DFT results

DFT (r2SCAN) run on rhombohedral NaLiTaNbO6 (R3) (remark: doubtful: it includes the strain energy of another functional's geometry) finished: energy of mixing from NaLiNb2O6 and NaLiTa2O6 in the R3 structure = 2.959 meV/atom